First-principles data

CaSn₂Br₆ (No. 12), nanosheet, 3-layer-thick film
functional: LDA
remark: doubtful
directional harmonic mean hole mass ⟨1/m_h*⟩⁻¹: 1.478 m0

MgHf₅N₆ (No. 12)
functional: PET-OMAD-S (machine-learned potential)
formation energy per atom: -1.84 eV atom⁻¹

TiTa₅W₆ (No. 71)
functional: MACE-MPA-0 (machine-learned potential)
Voigt–Reuss–Hill shear modulus: 83.64 GPa
isotropic Young's modulus in the Voigt–Reuss–Hill (VRH) scheme: 226.7 GPa
isotropic Poisson ratio (VRH): 0.355
longitudinal wave speed c_L in a polycrystal: 4.715 km/s
polycrystalline shear wave velocity: 2.233 km/s
Debye temperature (elastic): 291.1 K

Yb₃AgHg₂Ge₃ (No. 38)
functional: PBEsol
K_0: 73 GPa